Relaxed structures from a DFT study of these cases:
- a Si dangling bond (backed by three O) with added OH near the interface of SiO2 on Si0.75Ge0.25(001) strained to Si
- a Si dangling bond (backed by three O) near the interface of SiO2 on Si0.75Ge0.25(001) strained to Si

They can include metastable forms and reference structures, such as a clean host or a free molecule. Learned potentials proposed many of the starting structures, and made any amorphous part.

A periodic cell (Ge20H6O70Si113), relaxed in r2SCAN:
209
Lattice="10.8886 0 0 0 10.8886 0 0.5327 0.1803 30.2467" pbc="T T T"
O 2.82 8.203 0.149
O 8.333 2.716 0.241
Si 4.413 4.125 0.636
Si 1.661 7.109 0.592
Si 3.94 9.326 0.626
Si 1.295 1.285 0.705
Si 9.153 9.114 0.744
Si 7.255 1.573 0.757
Si 9.45 3.784 0.828
Si 7.463 7.387 0.755
Si 2.817 5.421 1.842
Si 5.588 8.21 1.935
Si 2.834 0.046 1.97
Si 8.331 5.53 1.961
Si 0.104 8.211 1.965
Si 5.692 2.779 2.051
Si 8.296 10.857 2.09
Si 0.052 2.609 2.17
Si 4.224 1.411 3.322
Si 1.506 4.074 3.312
Si 4.21 6.781 3.253
Si 1.478 9.56 3.342
Si 7.01 4.158 3.395
Si 9.708 6.812 3.372
Si 6.858 9.556 3.403
Si 9.618 1.284 3.516
Si 2.882 2.766 4.706
Ge 5.54 5.453 4.738
Si 2.878 8.177 4.65
Si 8.303 8.192 4.706
Ge 5.516 0.028 4.785
Si 8.318 2.762 4.778
Ge 0.147 5.414 4.755
Ge 0.129 10.826 4.838
Ge 1.526 1.401 6.147
Ge 1.543 6.838 6.125
Ge 6.95 6.845 6.141
Si 4.161 9.505 6.137
Ge 6.937 1.415 6.173
Si 4.197 4.084 6.152
Si 9.67 4.064 6.177
Si 9.616 9.482 6.187
Si 5.553 2.761 7.546
Si 8.309 5.434 7.518
Si 2.875 5.451 7.538
Si 5.549 8.198 7.525
Si 11.01 8.156 7.528
Si 2.849 10.877 7.528
Si 8.298 10.89 7.543
Si 0.133 2.73 7.556
Si 4.19 1.384 8.869
Si 9.643 1.373 8.915
Si 1.519 4.073 8.892
Si 6.954 4.087 8.898
Si 4.21 6.834 8.908
Si 9.657 6.794 8.879
Si 1.482 9.518 8.885
Si 6.921 9.539 8.893
Si 8.299 8.165 10.218
Si 2.886 2.742 10.269
Si 8.303 2.749 10.291
Ge 5.577 5.441 10.29
Ge 11.007 5.406 10.27
Si 2.854 8.203 10.274
Ge 5.528 10.913 10.268
Ge 10.999 10.862 10.295
Si 9.599 9.475 11.645
Ge 1.537 1.374 11.68
Ge 6.894 1.418 11.702
Si 4.222 4.07 11.694
Si 9.66 4.066 11.705
Ge 1.516 6.794 11.674
Ge 6.98 6.834 11.697
Si 4.168 9.569 11.683
Si 11.042 2.719 13.05
Si 10.938 8.104 13.009
Si 5.559 8.237 12.998
Si 8.226 10.825 12.987
Si 2.913 5.433 13.07
Si 8.338 5.433 13.097
Si 2.861 10.906 13.135
Si 5.539 2.784 13.163
Si 9.608 1.289 14.252
Si 1.421 9.432 14.316
Si 1.557 4.058 14.412
Si 4.27 6.887 14.374
Si 6.882 9.529 14.43
Si 6.979 4.136 14.505
Si 9.649 6.801 14.502
Si 4.186 1.421 14.563
Si 10.897 10.751 15.588
Si 8.376 2.651 15.703
Si 2.806 8.16 15.702
Ge 11.092 5.411 15.821
Ge 5.77 5.739 15.845
Si 8.272 8.22 15.808
Ge 5.581 10.918 15.907
Si 3.025 2.973 15.95
O 1.073 0.891 16.298
Si 10.077 3.617 16.986
Si 4.208 4.603 17.087
Si 1.815 6.577 17.125
Si 3.957 9.615 17.096
Si 9.419 9.757 17.1
Si 7.3 1.163 17.154
Si 0.81 2.003 17.448
O 2.317 2.623 17.451
Ge 6.937 7.181 17.503
O 3.029 5.608 17.654
O 8.37 10.906 17.655
H 3.027 10.54 17.801
H 9.645 3.985 18.346
O 5.018 3.983 18.358
O 1.107 7.22 18.442
O 9.995 8.972 18.424
O 6.804 2.014 18.456
Si 5.337 8.567 18.614
O 11.202 1.2 18.764
Si 6.321 3.411 19.114
O 7.548 4.48 19.156
O 9.592 6.422 19.194
Si 10.634 7.678 19.175
Si 8.011 6.034 19.382
O 5.937 9.857 19.461
O 4.747 7.539 19.762
Si 10.921 1.239 20.353
O 5.849 3.116 20.616
O 9.331 1.182 20.72
O 11.044 8.142 20.669
O 0.67 2.613 20.881
O 4.647 0.796 21.021
O 7.745 6.342 20.97
Si 5.64 10.414 20.958
O 0.703 10.783 20.98
O 3.258 2.98 21.235
Si 4.556 7.676 21.37
Si 4.714 2.353 21.468
O 1.59 4.976 21.614
Si 10.936 9.445 21.623
O 7.038 10.899 21.581
O 3.03 7.283 21.729
Si 8.595 0.26 21.846
Si 1.779 3.357 21.782
O 4.931 9.204 21.785
O 9.355 9.719 21.874
O 5.513 6.673 22.192
Si 7.012 6.118 22.404
Si 2.318 6.08 22.546
O 6.991 4.556 22.858
O 5.205 2.535 23.004
O 0.789 9.167 23.023
O 8.739 0.978 23.279
O 1.51 2.833 23.283
O 3.464 5.257 23.342
O 1.313 6.685 23.648
O 7.691 6.974 23.601
Si 6.206 3.512 23.829
H 1.971 3.222 24.034
Si 0.653 8.057 24.188
O 10.001 7.763 24.487
Si 8.09 1.219 24.731
O 7.205 2.574 24.681
O 5.344 4.384 24.888
Si 3.918 5.131 24.878
Si 8.568 7.225 24.937
O 7.177 10.813 25.142
H 3.569 10.636 25.442
O 2.755 4.211 25.54
O 4.043 6.59 25.549
O 1.359 8.573 25.526
O 8.716 5.821 25.746
O 9.316 1.444 25.758
O 7.932 8.368 25.906
O 5.413 8.863 25.939
O 2.828 10.754 26.04
Si 6.873 9.57 26.149
O 0.748 2.722 26.385
Si 4.533 7.676 26.648
Si 2.128 9.432 26.657
Si 2.031 3.587 26.844
Si 10.155 2.252 26.873
O 9.345 3.621 27.22
Si 8.963 5.201 27.224
O 3.238 8.408 27.286
O 3.106 2.653 27.598
O 5.28 4.18 27.65
O 6.917 10.199 27.647
O 1.625 4.821 27.798
O 5.406 6.861 27.752
O 1.075 9.965 27.756
O 10.173 6.048 27.924
O 5.375 1.474 27.96
O 10.355 1.211 28.106
O 7.598 5.38 28.062
Si 4.566 2.843 28.25
Si 6.016 5.469 28.328
Si 6.148 0.257 28.715
Si 0.577 5.555 28.778
Si 11.032 10.785 28.789
O 9.924 9.77 29.413
O 1.374 6.76 29.506
O 5.098 10.221 29.533
H 7.714 7.335 29.566
O 7.221 0.953 29.696
O 4.439 3.129 29.842
O 10.923 4.472 29.841
O 5.756 5.393 29.934
H 2.358 2.429 29.985
O 0.992 0.352 30.083

A periodic cell (Ge20H6O70Si113), relaxed in r2SCAN:
209
Lattice="10.8886 0 0 0 10.8886 0 0.5327 0.1803 30.2467" pbc="T T T"
O 8.333 2.7 0.245
O 2.821 8.19 0.15
Si 4.402 4.109 0.627
Si 1.663 7.095 0.592
Si 3.942 9.311 0.626
Si 1.278 1.268 0.706
Si 9.14 9.093 0.745
Si 7.254 1.556 0.756
Si 9.446 3.771 0.835
Si 7.453 7.368 0.756
Si 2.818 5.411 1.843
Si 5.585 8.196 1.94
Si 2.83 0.033 1.963
Si 5.682 2.76 2.041
Si 8.323 5.516 1.963
Si 0.098 8.195 1.959
Si 8.293 10.842 2.092
Si 0.053 2.603 2.175
Si 4.217 1.397 3.318
Si 1.507 4.066 3.314
Si 4.208 6.77 3.256
Si 1.472 9.546 3.336
Si 6.999 4.142 3.388
Si 9.703 6.799 3.37
Si 6.855 9.545 3.405
Si 9.617 1.271 3.514
Si 2.873 8.167 4.648
Si 2.88 2.755 4.705
Ge 5.538 5.44 4.738
Si 8.301 8.181 4.705
Si 8.313 2.75 4.772
Ge 0.144 5.406 4.755
Ge 0.128 10.814 4.835
Ge 5.51 10.906 4.784
Ge 1.523 1.39 6.144
Ge 1.539 6.83 6.125
Ge 6.948 6.834 6.14
Si 4.156 9.495 6.135
Ge 6.933 1.405 6.17
Si 4.194 4.073 6.152
Si 9.664 4.054 6.172
Si 9.613 9.471 6.186
Si 5.551 2.753 7.545
Si 2.872 5.442 7.536
Si 8.307 5.425 7.516
Si 11.007 8.149 7.527
Si 5.547 8.189 7.522
Si 2.847 10.869 7.527
Si 8.296 10.881 7.541
Si 11.018 2.721 7.551
Si 4.188 1.377 8.867
Si 9.641 1.366 8.912
Si 1.516 4.065 8.889
Si 6.952 4.08 8.896
Si 4.208 6.826 8.905
Si 9.655 6.786 8.877
Si 1.48 9.511 8.883
Si 6.919 9.531 8.889
Si 8.298 8.159 10.215
Si 2.885 2.735 10.266
Si 8.303 2.743 10.288
Ge 5.576 5.435 10.287
Ge 11.006 5.399 10.268
Si 2.853 8.197 10.27
Ge 5.527 10.906 10.266
Ge 10.998 10.856 10.292
Si 9.597 9.47 11.642
Ge 1.535 1.369 11.677
Ge 6.894 1.413 11.699
Si 4.221 4.064 11.691
Si 9.658 4.06 11.701
Ge 1.516 6.789 11.669
Ge 6.979 6.829 11.694
Si 4.168 9.564 11.679
Si 11.041 2.716 13.046
Si 10.94 8.101 13.004
Si 5.559 8.234 12.995
Si 8.226 10.821 12.984
Si 2.914 5.43 13.065
Si 8.338 5.429 13.094
Si 2.861 10.902 13.132
Si 5.539 2.78 13.16
Si 9.607 1.287 14.249
Si 1.421 9.429 14.313
Si 1.557 4.056 14.405
Si 4.271 6.884 14.37
Si 6.88 9.527 14.428
Si 6.979 4.134 14.502
Si 9.65 6.799 14.496
Si 4.187 1.416 14.56
Si 10.9 10.752 15.584
Si 8.375 2.65 15.701
Si 2.809 8.157 15.698
Ge 11.094 5.411 15.815
Ge 5.774 5.742 15.842
Si 8.276 8.22 15.8
Si 3.029 2.974 15.941
Ge 5.58 10.915 15.909
O 1.078 0.891 16.291
Si 10.079 3.617 16.978
Si 4.212 4.603 17.08
Si 1.818 6.575 17.12
Si 3.958 9.606 17.099
Si 9.422 9.758 17.093
Si 7.3 1.162 17.155
Si 0.814 2.007 17.438
O 2.322 2.626 17.442
Ge 6.945 7.185 17.499
O 3.032 5.606 17.649
O 8.372 10.906 17.651
H 3.025 10.532 17.801
O 5.022 3.978 18.347
H 9.653 3.984 18.341
O 1.112 7.22 18.436
O 9.999 8.97 18.414
O 6.807 2.013 18.459
Si 5.351 8.571 18.617
O 11.205 1.212 18.756
Si 6.326 3.415 19.109
O 7.555 4.482 19.138
O 9.6 6.423 19.189
Si 10.639 7.68 19.168
Si 8.018 6.034 19.377
O 5.938 9.876 19.449
O 4.795 7.537 19.775
Si 10.929 1.259 20.346
O 5.855 3.14 20.614
O 9.34 1.209 20.715
O 11.049 8.153 20.659
O 0.683 2.635 20.866
Si 5.643 10.44 20.946
O 4.65 0.821 21.003
O 7.753 6.333 20.965
O 0.706 10.799 20.968
O 3.265 3.007 21.243
Si 4.59 7.693 21.382
Si 4.721 2.373 21.467
O 1.594 5.001 21.628
Si 10.936 9.459 21.607
O 7.043 10.931 21.56
O 3.065 7.287 21.723
Si 8.6 0.28 21.831
Si 1.782 3.379 21.78
O 4.944 9.229 21.775
O 9.353 9.735 21.849
O 5.552 6.714 22.228
Si 7.045 6.132 22.415
Si 2.346 6.098 22.551
O 7.005 4.575 22.881
O 5.219 2.55 22.999
O 0.782 9.185 23.007
O 8.745 0.986 23.27
O 1.497 2.85 23.277
O 3.486 5.257 23.339
O 7.774 6.984 23.586
O 1.373 6.726 23.67
Si 6.216 3.518 23.836
H 1.971 3.227 24.025
Si 0.704 8.1 24.195
O 10.071 7.764 24.549
Si 8.094 1.213 24.723
O 7.213 2.572 24.685
O 5.348 4.379 24.901
Si 3.925 5.132 24.879
Si 8.621 7.231 24.945
O 7.194 10.803 25.134
O 2.751 4.214 25.536
O 1.435 8.682 25.493
O 4.032 6.582 25.566
O 8.736 5.816 25.745
O 9.324 1.431 25.75
O 7.976 8.374 25.904
O 5.459 8.813 25.934
Si 6.891 9.557 26.137
O 2.893 10.78 26.063
O 0.761 2.695 26.382
H 3.047 0.666 26.613
Si 4.545 7.673 26.649
Si 2.169 9.478 26.685
Si 2.038 3.571 26.832
Si 10.16 2.231 26.868
O 9.359 3.604 27.216
Si 8.977 5.185 27.217
O 3.265 8.426 27.295
O 3.129 2.589 27.53
O 5.287 4.158 27.645
O 6.927 10.189 27.638
O 1.654 4.768 27.835
O 5.402 6.838 27.759
O 1.096 9.93 27.813
O 10.199 6.019 27.914
O 5.365 1.447 27.971
O 10.366 1.186 28.098
O 7.608 5.361 28.053
Si 4.571 2.827 28.243
Si 6.024 5.452 28.323
Si 6.159 0.232 28.713
Si 0.591 5.528 28.786
Si 11.017 10.758 28.806
O 9.895 9.749 29.411
O 1.387 6.737 29.503
O 5.108 10.197 29.532
H 7.703 7.319 29.567
O 7.227 0.941 29.69
O 4.392 3.132 29.824
H 2.327 2.382 29.949
O 10.921 4.458 29.851
O 5.768 5.362 29.929
O 0.942 0.332 30.122

A periodic cell (Ge20H6O70Si113), relaxed in r2SCAN:
209
Lattice="10.8886 0 0 0 10.8886 0 0.5327 0.1803 30.2467" pbc="T T T"
O 2.827 8.184 0.136
O 8.34 2.697 0.234
Si 4.418 4.107 0.63
Si 1.669 7.091 0.582
Si 3.949 9.307 0.612
Si 1.299 1.269 0.7
Si 7.261 1.552 0.745
Si 7.47 7.366 0.745
Si 9.161 9.093 0.731
Si 9.456 3.765 0.823
Si 2.823 5.404 1.835
Si 5.595 8.191 1.926
Si 2.842 0.026 1.959
Si 5.699 2.758 2.042
Si 8.336 5.512 1.955
Si 0.111 8.192 1.956
Si 8.304 10.838 2.08
Si 0.059 2.593 2.166
Si 4.218 6.763 3.246
Si 4.231 1.391 3.313
Si 1.514 4.057 3.306
Si 1.486 9.541 3.333
Si 7.016 4.138 3.387
Si 9.715 6.793 3.364
Si 6.866 9.537 3.393
Si 9.625 1.263 3.508
Si 2.885 8.159 4.643
Si 2.89 2.746 4.698
Ge 0.154 5.397 4.749
Ge 5.547 5.433 4.731
Si 8.311 8.174 4.698
Si 8.326 2.742 4.77
Ge 0.138 10.807 4.829
Ge 5.523 10.897 4.776
Ge 1.534 1.381 6.139
Si 4.205 4.064 6.145
Ge 1.551 6.82 6.119
Ge 6.959 6.825 6.134
Si 4.169 9.486 6.129
Ge 6.945 1.395 6.166
Si 9.677 4.045 6.17
Si 9.624 9.462 6.18
Si 0.141 2.71 7.548
Si 5.561 2.742 7.54
Si 2.883 5.432 7.531
Si 8.317 5.415 7.511
Si 11.018 8.138 7.521
Si 5.558 8.179 7.517
Si 2.858 10.858 7.521
Si 8.306 10.871 7.536
Si 4.199 1.365 8.863
Si 9.652 1.354 8.908
Si 1.528 4.054 8.886
Si 6.963 4.068 8.891
Si 4.219 6.815 8.901
Si 9.665 6.775 8.873
Si 1.492 9.498 8.879
Si 6.93 9.519 8.886
Si 8.309 8.146 10.212
Si 2.896 2.723 10.263
Si 8.313 2.729 10.285
Ge 5.586 5.423 10.283
Ge 11.017 5.386 10.265
Si 2.863 8.184 10.268
Ge 11.009 10.843 10.289
Ge 5.537 10.893 10.263
Si 9.609 9.455 11.639
Ge 1.547 1.355 11.673
Ge 6.904 1.398 11.697
Si 9.669 4.046 11.699
Si 4.232 4.052 11.687
Ge 1.526 6.775 11.668
Ge 6.99 6.815 11.691
Si 4.179 9.55 11.678
Si 11.053 2.7 13.044
Si 10.948 8.086 13.004
Si 5.569 8.218 12.994
Si 8.237 10.805 12.981
Si 2.923 5.415 13.064
Si 8.348 5.414 13.092
Si 2.871 10.887 13.13
Si 5.549 2.766 13.156
Si 9.621 1.268 14.247
Si 1.431 9.413 14.312
Si 1.568 4.039 14.406
Si 4.281 6.868 14.37
Si 6.894 9.508 14.426
Si 6.99 4.116 14.5
Si 9.659 6.781 14.498
Si 4.197 1.403 14.555
Si 10.908 10.731 15.587
Si 8.389 2.632 15.697
Si 2.816 8.141 15.697
Ge 11.103 5.391 15.818
Ge 5.781 5.72 15.841
Si 8.283 8.198 15.806
Si 3.038 2.955 15.944
Ge 5.594 10.902 15.898
O 1.082 0.869 16.302
Si 10.088 3.596 16.983
Si 7.313 1.145 17.147
Si 4.219 4.584 17.084
Si 1.825 6.558 17.122
Si 3.969 9.601 17.084
Si 9.43 9.735 17.099
Si 0.823 1.985 17.449
O 2.33 2.605 17.445
Ge 6.947 7.161 17.501
O 3.038 5.588 17.649
O 8.381 10.887 17.651
H 3.039 10.526 17.791
H 9.65 3.966 18.341
O 6.817 1.998 18.448
O 5.028 3.965 18.356
O 1.116 7.2 18.44
O 10.006 8.953 18.426
Si 5.343 8.549 18.602
O 0.34 1.189 18.774
Si 6.331 3.391 19.112
O 7.556 4.462 19.162
O 9.601 6.402 19.19
Si 10.644 7.656 19.174
Si 8.02 6.016 19.387
O 5.946 9.831 19.459
O 4.734 7.519 19.735
Si 10.932 1.203 20.358
O 5.859 3.086 20.611
O 9.338 1.134 20.704
O 11.052 8.112 20.673
O 0.67 2.566 20.925
O 4.663 0.765 21.027
O 7.763 6.327 20.976
Si 5.648 10.378 20.96
O 0.717 10.747 20.981
O 3.267 2.945 21.219
Si 4.548 7.641 21.345
Si 4.725 2.323 21.466
O 1.587 4.927 21.647
Si 10.951 9.412 21.63
O 7.05 10.851 21.586
O 3.025 7.238 21.705
Si 8.605 0.226 21.844
Si 1.798 3.31 21.799
O 4.93 9.164 21.771
O 9.372 9.69 21.892
O 5.502 6.624 22.149
Si 7.003 6.094 22.397
Si 2.334 6.044 22.549
O 6.997 4.532 22.85
O 5.207 2.52 23.002
O 0.812 9.137 23.03
O 8.755 0.971 23.263
O 1.589 2.773 23.311
O 3.487 5.226 23.338
O 7.632 6.957 23.615
O 1.351 6.656 23.667
Si 6.213 3.492 23.826
H 2.002 3.246 24.043
Si 0.643 8.012 24.179
O 9.983 7.687 24.381
Si 8.104 1.203 24.717
O 7.218 2.556 24.674
O 5.359 4.366 24.891
Si 3.932 5.112 24.878
Si 8.561 7.204 24.917
O 7.208 10.792 25.126
H 2.378 0.329 25.293
O 2.763 4.189 25.536
O 4.035 6.57 25.55
O 1.254 8.527 25.565
O 9.335 1.433 25.741
O 8.72 5.806 25.736
O 7.997 8.372 25.897
O 5.477 8.798 25.915
O 2.873 10.63 25.868
Si 6.902 9.55 26.133
O 0.765 2.683 26.375
Si 4.545 7.672 26.627
Si 2.107 9.415 26.613
Si 2.035 3.571 26.841
Si 10.16 2.237 26.868
O 9.361 3.612 27.21
Si 8.961 5.19 27.215
O 3.258 8.447 27.238
O 3.105 2.629 27.592
O 5.269 4.166 27.644
O 6.927 10.187 27.629
O 1.098 9.974 27.749
O 1.613 4.803 27.785
O 5.38 6.845 27.757
O 10.165 6.037 27.926
O 5.38 1.46 27.96
O 7.587 5.362 28.042
O 10.355 1.197 28.1
Si 4.567 2.824 28.247
Si 6.006 5.457 28.32
Si 6.157 0.238 28.7
Si 0.573 5.542 28.773
Si 11.038 10.771 28.784
O 9.934 9.747 29.4
O 1.381 6.743 29.494
O 5.11 10.198 29.521
H 7.72 7.311 29.557
O 7.231 0.933 29.684
O 4.435 3.114 29.838
O 10.928 4.457 29.837
O 5.763 5.373 29.928
H 2.358 2.409 29.975
O 0.985 0.34 30.085

A periodic cell (Ge20H6O70Si113), relaxed in HSE06:
209
Lattice="10.8886 0 0 0 10.8886 0 0.5327 0.1803 30.2467" pbc="T T T"
O 2.828 8.189 0.18
O 8.33 2.708 0.277
Si 4.409 4.123 0.638
Si 1.671 7.094 0.614
Si 1.283 1.263 0.722
Si 3.946 9.31 0.652
Si 7.254 1.561 0.776
Si 7.465 7.373 0.788
Si 9.153 9.101 0.764
Si 9.445 3.774 0.861
Si 2.829 5.418 1.863
Si 2.824 0.025 1.985
Si 8.326 5.518 1.99
Si 0.103 8.194 1.977
Si 5.591 8.198 1.961
Si 5.678 2.763 2.053
Si 8.296 10.846 2.106
Si 0.058 2.601 2.187
Si 4.214 1.399 3.328
Si 1.513 4.066 3.322
Si 4.212 6.775 3.274
Si 6.997 4.142 3.402
Si 9.706 6.803 3.387
Si 1.473 9.542 3.355
Si 6.86 9.548 3.418
Si 9.618 1.274 3.526
Si 2.882 2.757 4.714
Si 2.876 8.168 4.662
Si 8.304 8.185 4.715
Si 8.314 2.752 4.78
Ge 0.149 5.405 4.763
Ge 5.538 5.441 4.752
Ge 0.127 10.814 4.846
Ge 5.51 10.909 4.791
Ge 1.541 6.829 6.135
Ge 6.95 6.837 6.149
Si 4.157 9.498 6.143
Ge 1.523 1.393 6.153
Ge 6.933 1.407 6.178
Si 4.193 4.074 6.161
Si 9.665 4.055 6.178
Si 9.612 9.473 6.196
Si 2.873 5.442 7.544
Si 8.309 5.426 7.52
Si 5.546 8.193 7.527
Si 11.007 8.15 7.531
Si 2.849 10.87 7.532
Si 8.295 10.883 7.546
Si 11.016 2.723 7.556
Si 5.551 2.755 7.55
Si 4.187 1.38 8.868
Si 9.638 1.369 8.913
Si 1.515 4.066 8.891
Si 6.953 4.081 8.896
Si 4.206 6.83 8.907
Si 9.653 6.789 8.878
Si 1.48 9.511 8.883
Si 6.918 9.533 8.892
Si 8.297 8.16 10.212
Si 2.884 2.737 10.263
Si 8.3 2.744 10.287
Ge 5.575 5.438 10.284
Ge 11.006 5.403 10.267
Si 2.851 8.2 10.27
Ge 5.527 10.91 10.266
Ge 10.996 10.858 10.289
Si 9.595 9.471 11.637
Ge 1.534 1.369 11.672
Ge 6.892 1.416 11.701
Si 4.219 4.066 11.684
Si 9.654 4.064 11.696
Ge 1.514 6.793 11.671
Ge 6.976 6.832 11.69
Si 4.162 9.568 11.675
Si 11.037 2.719 13.034
Si 10.935 8.109 13.001
Si 5.552 8.237 12.986
Si 8.226 10.819 12.979
Si 2.915 5.43 13.058
Si 8.334 5.431 13.086
Si 2.858 10.903 13.128
Si 5.532 2.784 13.155
Si 9.609 1.289 14.235
Si 1.419 9.435 14.31
Si 1.553 4.056 14.39
Si 4.266 6.888 14.36
Si 6.873 9.527 14.416
Si 6.972 4.138 14.489
Si 9.64 6.805 14.484
Si 4.178 1.42 14.552
Si 10.892 10.755 15.575
Si 8.37 2.65 15.675
Si 2.806 8.158 15.689
Ge 11.089 5.415 15.789
Ge 5.77 5.747 15.832
Si 8.257 8.215 15.789
Si 3.014 2.975 15.929
Ge 5.574 10.916 15.894
O 1.057 0.879 16.313
Si 10.069 3.624 16.948
Si 7.297 1.168 17.132
Si 4.201 4.603 17.063
Si 1.81 6.573 17.104
Si 3.957 9.607 17.088
Si 9.405 9.756 17.068
Si 0.799 2.018 17.434
O 2.305 2.631 17.424
Ge 6.935 7.183 17.499
O 3.022 5.606 17.628
O 8.364 10.909 17.622
H 3.023 10.533 17.783
O 5.02 3.983 18.323
H 9.626 4.007 18.299
O 6.806 2.028 18.427
O 1.093 7.215 18.413
O 9.987 8.962 18.378
Si 5.34 8.575 18.617
O 11.188 1.259 18.77
Si 6.317 3.418 19.092
O 7.543 4.486 19.141
Si 10.629 7.686 19.148
O 9.589 6.432 19.191
Si 8.012 6.033 19.382
O 5.923 9.877 19.448
O 4.781 7.548 19.775
Si 10.917 1.281 20.357
O 5.832 3.13 20.588
O 11.048 8.179 20.627
O 9.333 1.225 20.733
O 0.669 2.648 20.895
Si 5.637 10.439 20.945
O 4.643 0.816 21.005
O 7.754 6.325 20.97
O 0.697 10.817 20.959
O 3.253 2.998 21.247
Si 4.589 7.698 21.381
Si 4.71 2.369 21.456
O 7.039 10.927 21.55
O 1.598 5.004 21.645
Si 10.931 9.473 21.587
O 3.068 7.286 21.728
Si 8.592 0.28 21.832
Si 1.779 3.383 21.797
O 4.941 9.231 21.776
O 9.349 9.741 21.829
O 5.558 6.725 22.221
Si 7.045 6.134 22.419
Si 2.344 6.107 22.561
O 6.986 4.58 22.885
O 5.217 2.551 22.982
O 0.772 9.191 22.985
O 8.73 0.961 23.281
O 1.504 2.857 23.293
O 3.478 5.273 23.358
O 7.772 6.975 23.597
O 1.364 6.744 23.664
Si 6.202 3.514 23.83
H 1.966 3.246 24.039
Si 0.692 8.118 24.181
O 10.061 7.785 24.536
Si 8.087 1.217 24.729
O 7.204 2.57 24.669
O 5.327 4.355 24.901
Si 3.92 5.132 24.892
Si 8.621 7.244 24.948
O 7.189 10.817 25.165
O 1.418 8.704 25.478
O 2.738 4.232 25.554
O 4.053 6.577 25.576
O 9.32 1.459 25.744
O 8.757 5.84 25.761
O 7.973 8.388 25.902
O 5.461 8.814 25.961
O 2.891 10.78 26.057
Si 6.888 9.565 26.158
O 0.76 2.702 26.405
H 3.05 0.662 26.606
Si 4.542 7.673 26.661
Si 2.158 9.483 26.674
Si 2.035 3.58 26.85
Si 10.155 2.241 26.872
O 9.359 3.617 27.221
Si 8.983 5.199 27.228
O 3.248 8.423 27.279
O 3.136 2.608 27.541
O 5.307 4.157 27.661
O 6.917 10.195 27.659
O 5.384 6.837 27.779
O 1.09 9.94 27.803
O 1.647 4.767 27.859
O 10.202 6.021 27.94
O 5.357 1.452 28.007
O 10.35 1.179 28.088
O 7.608 5.383 28.051
Si 4.574 2.839 28.26
Si 6.028 5.459 28.335
Si 6.158 0.238 28.739
Si 0.59 5.529 28.811
Si 11.017 10.765 28.804
O 9.912 9.752 29.432
O 1.395 6.728 29.532
H 7.718 7.314 29.601
O 5.117 10.203 29.567
O 7.226 0.949 29.711
O 4.383 3.159 29.834
O 10.915 4.469 29.879
O 5.78 5.366 29.94
H 2.369 2.382 29.992
O 0.952 0.355 30.104
